## diamond (carbon), substitutional Cr impurity (CrC), defect charge -1, total spin 1/2, point symmetry close to D2d
r2SCAN on HSE06 geometries results
total net spin on carbon atoms: 0.05 electrons
total net spin on chromium atoms: 0.95 electrons